DFT results

rev-vdW-DF2 predicts that the reaction Rh(cod)(Cp)* → Rh(Cp)* + cod* on Rh(111) precovered with 3.8 NH per nm² (1.57 nm² cell, cod: 1,5-cyclooctadiene) (remark: this method missed its lab check on clean surfaces' barriers; DFT didn't follow the whole path) has an activation energy from the adsorbed reactant of 1.94 eV and a transition-state energy relative to the gas-phase reactant of 0.94 eV. RPBE ΔSCF on r2SCAN+rVV10 geometries gives a Hf atom (bonded to 4 N, and to 2 O of the surface) of intact adsorbed Hf(NMe2)4 on p(2×1)-O/Mo(110) (0.5 ML, threefold hollow) (adsorption density 0.89 nm⁻²) (remark: its lab check passed, but had no case like this; partly dissociated, with a bond stretched by over 18%; its calibration, in a metal, may not carry over; at best metastable, as a reacted form is lower; less sure for a transition metal in a compound) a Hf 4f7/2 BE (vs. E_F, one-point calibration to experiment) of 15.76 eV. HSE06 hybrid DFT predicts that polar orthorhombic (space group No. 29) Hf0.5Zr0.5O2 co-substituted with La (12.5% of cation sites) and Ge (6.25% of cation sites) plus compensating O-site vacancies (3.12% of O sites) (stress-free, Hf13Zr13La4Ge2O62 SQS supercell, one configuration) (remark: not checked against measurements; the polar phase is strongly distorted) has a Hill bulk modulus, B_H of 175 GPa and a G_H of 73 GPa. DFT (PBEsol) gives Ag_5 cluster on the clean α-Al2O3(0001) surface (adsorption only, no surface reaction) (remark: the same calculation in r2SCAN+rVV10 missed its lab check; the flat form isn't level) an energy of the heaped or upright form less the flat-lying form of 0.28 eV. r2SCAN+rVV10//rev-vdW-DF2 gives the reaction SiClI2* → SiClI* + I* on Mo/Si-terminated tetragonal MoSi2(110) (remark: not checked against measurements) a reaction energy with each species adsorbed separately of 0.17 eV. DFT (PBEsol) predicts that TiSi2 (Fddd) (C54 structure, axes b < a < c, in biaxial tension in (001), equal strains in the plane, free along its normal) has a mean in-plane true stress σ_∥ (biaxial ε = 0.8%) of 2.75 GPa, a mean in-plane true stress σ_∥ (biaxial ε = 2%) of 6.41 GPa, a mean in-plane true stress σ_∥ (biaxial ε = 4%) of 11.3 GPa, a mean in-plane true stress σ_∥ (biaxial ε = 6%) of 15.0 GPa, a mean in-plane true stress σ_∥ (biaxial ε = 8%) of 17.6 GPa and a mean in-plane true stress σ_∥ (biaxial ε = 10%) of 19.6 GPa. HSE06 hybrid DFT predicts that an interstitial ruthenium atom (Ru(i)) in diamond cubic Si (charge +1, spin 1/2, about D2d symmetry, nucleus: Ru with 10 Si at 2.44 to 2.77 Å, part of the defect and with the most spin) has a spin-up minus spin-down electron count in the atom's Voronoi cell of 0.600 electrons, an integrated s spin density inside the atomic PAW sphere of 0.002 electrons and an integrated d spin density inside the atomic PAW sphere of 0.566 electrons. HSE06 hybrid DFT gives tetragonal (P42/nmc) Hf0.5Zr0.5O2 with Gd on 6.25% of the cation sites, Ce on 3.12% of the cation sites and compensating vacancies on 1.56% of the O sites (stress-free, one quasi-random Zr15Hf14Gd2CeO63 cell) (remark: not checked against measurements) an ε_∞ (mean) of 4.59. RPBE//rev-vdW-DF2 gives W((CH3)3CN)2(N(CH3)2)2 adsorbed on W(110) (remark: the same calculation in rev-vdW-DF2 missed its lab check) an adsorption energy (negative values indicate binding) of -0.61 eV and an E_f (vs. W(s), CH4(g), NH3(g), H2(g)) of 11.99 eV. ωB97M-V//ωB97X-D3(BJ) gives the gas-phase dissociation n-C3F7OCH3⁻ (in loosely held pieces) → CH3OCF2CFCF3 + F⁻ (parent molecule: heptafluoropropyl methyl ether) (remark: not checked against measurements) a dissociation energy D_0 of 2.40 eV. r2SCAN+rVV10//rev-vdW-DF2 predicts that atomic Al adsorbed on Al-terminated γ-TiAl(110) (remark: the same calculation in rev-vdW-DF2 missed its lab check; the slab's lower magnetic state isn't used) has a formation energy relative to the Al bulk phase of 0.30 eV. r2SCAN ΔSCF predicts that the metal atom (of those within 4 Å) whose 1s level changes most at an O vacancy (charge +2) in InGaZnO4 (amorphous, low density, 5.24 g/cm³) (remark: not checked against measurements; a learned potential made the glass; some sites include a lasting rearrangement of the glass) has a 1-sigma scatter of the Ga 2p core-electron binding energy shift (ΔCEBE) across 7 sites where the atom concerned is gallium of 0.66 eV. r2SCAN with HSE06 band edges predicts that B on N's site in wurtzite AlN (P63mc) (with the pure elements as reservoirs) (remark: not checked against measurements) has a formation energy for E_F in the middle of the band gap of 7.43 eV and a preferred defect charge q with the electron chemical potential at mid-gap of 0.00 e. DFT-LDA gives monoclinic ZrO2 of space group P21/c doped with La (3.12% of cation sites) and Gd (3.12% of cation sites), compensated by vacancies on 1.56% of O sites (stress-free, Zr30LaGdO63 SQS supercell, one configuration) (remark: not checked against measurements) an ε_∞ (mean) of 5.25. rev-vdW-DF2 predicts that the surface dissociation step CH3N(CH2)CH3* + * → CH3N(CH2)CH2* + H* on Al/Rh-terminated RhAl(110) (remark: not checked against measurements) has a reaction energy with each species adsorbed separately of -0.05 eV. transition-state theory on r2SCAN+rVV10 gives the reaction Ru(tmm)(CO)3 → C7H5O3Ru* + H* (by C-H scission, and then H2O leaves to the gas; Ru(tmm)(CO)3 = tricarbonyl(trimethylenemethane)ruthenium) at a full inhibitor layer of acetylacetone (enol) (bound by Hacac + OH* → C5H7O2* + H2O; 2.8 per nm²) on Co native oxide surface model: wurtzite CoO(0001), 5.7 OH/nm², all bridging (supercell area 1.40 nm², p_gas = 10 Pa) (remark: not checked against measurements; with estimated vibrations) a log10(net TOF / s⁻¹) at 150 °C, without competing reactions of -26.3, a log10(net TOF / s⁻¹) at 250 °C, without competing reactions of -20.7 and a log10(net TOF / s⁻¹) at 350 °C, without competing reactions of -16.9. RPBE on r2SCAN geometries predicts that Ni(i) migration in TaN (P-6m2, no. 187) (remark: not checked against measurements) has an activation energy for migration within the (001) plane of 3.97 eV, an upper bound on the migration barrier for three-dimensional diffusion of 4.35 eV and a solution energy at the highest saddle point, relative to bulk Ni of 10.30 eV. r2SCAN meta-GGA gives layered hexagonal (held flat) GaN with Sc on 33.3% of the cation sites, with the dopants confined to every second basal plane (stress-free, Ga32Sc16N48 cell) an a-axis lattice constant of 3.470 Å and a unit-cell edge c of 4.523 Å. r2SCAN meta-GGA gives P42/nmc tetragonal Hf0.5Zr0.5O2, Ga on 6.25% of cation sites, compensating O vacancies on 1.56% of O sites (on a (001) polar-phase template at -2% epitaxial strain, in its own energetically favored orientation, one Hf15Zr15Ga2O63 quasirandom configuration) (remark: the same calculation in r2SCAN+rVV10 missed its lab check; the tetragonal cell is distorted, and is tetragonal only on average) an energy relative to the polar orthorhombic Pca2_1 film of 6.8 meV per formula unit. r2SCAN meta-GGA gives Ru(i) migration in m-HfO2 (path: the lowest for long-range travel within one plane, charge +1) (remark: the supercell may bias an open shell's anisotropy; not checked against measurements) a slope of migration energy vs. tensile biaxial strain in the (001) plane of 73 meV/% and a strain sensitivity of the diffusion (migration) barrier, ∂E_m/∂ε, uniaxial stress along [100], tension positive of -96 meV/%. rev-vdW-DF2 gives the W_Co defect 0.7 Å beneath the Si-terminated (111) surface of CoSi2 a height of the tungsten atom over the uppermost atoms of the pristine surface of -0.39 Å, a W off-centering distance of 0.30 Å, a W–Si nearest-neighbour distance of 2.52 Å, a net Bader charge of W of 0.09 e and a maximum displacement of the host atoms of 0.50 Å. r2SCAN+rVV10 predicts that the (0001) face of low quartz (SiO2), initially adsorbate-free and closed by Si–O–Si linkages, with HCl adsorbed to an areal density of 0.7 nm⁻² (periodic surface cell, 1.44 nm² in area) (remark: a rebuilt layer, which a real surface needn't reach) has a mean net atomic charge (Bader) of added H with 1 O neighbours of 0.64 e and a d_H-O (avg.), added H bound to 1 O of 0.972 Å. ωB97X-D3(BJ) gives gaseous Hf(OMe)4(AsH3)⁺ (doublet, rearranged, cation of: (arsine)tetramethoxohafnium) a zero point energy (ZPE) of 5.291 eV. r2SCAN meta-GGA gives Pca2₁ ZrO2 with 6.25% Sm on cation sites, compensated by vacancies on 1.56% of O sites (zero external stress, single Zr30Sm2O63 SQS cell, concerted ferroelectric switching by O migration across the cation layers via Pbcm) (remark: the same calculation in r2SCAN+rVV10 missed its lab check; real films switch at far lower fields) an ideal coercive field from the steepest point of the switching energy profile, forward of 15.4 MV/cm and a theoretical intrinsic coercivity from the steepest slope of the polarization-reversal path, backward of 14.9 MV/cm.